Simulation summary

Within DFT-r2SCAN, the Σ11 (441)/(-2-25)[1-10] asymmetric tilt grain boundary in rock-salt MgO is found to have a shortest Mg-Mg distance of 2.47 Å, a shortest magnesium-oxygen distance of 1.88 Å and a shortest O-O distance of 2.68 Å.